Ba2PtAuAs2 [P-6m2], -1.5% biaxial strain in the (11-20) plane; GGA-PBE (remark: doubtful); strain energy: 3.814 meV/atom
orthorhombic GeSiO4 [Cmmm, orthorhombic], pressurized to 1.5 GPa; PBE0@PBE; theoretical E_gap: 5.89 eV
rhombohedral CdSnSe2 [R-3m, rhombohedral], using the PbSnSe2 cell parameters; r2SCAN+rVV10; theoretical minimum direct band gap: 0.663 eV
rhombohedral V2N [R-3m, rhombohedral]; LAK; theoretical E_gap: 0.00 eV